DFT results

formula & symmetry & functional & result \\
\hline
CdBeO2 & P21/c & r2SCAN meta-GGA & net magnetization 0.00 μB/atom \\
Zr$_3$Rh$_2$In$_3$ & P$\bar{6}$2m, hexagonal & r²SCAN+DMFT at 600 K with a fixed double counting, paramagnetic & PM-state E$_{gap}$ (DMFT) 0.0 eV; mass renormalisation factor within DMFT 1.02; Sommerfeld coefficient γ per formula unit from DMFT 6.8 mJ/(mol K²); largest unscreened (instantaneous) local moment along one axis within DMFT 1.21 μ_B; largest long-lived local moment of the paramagnet along a single axis from dynamical mean-field theory 0.02 μ_B \\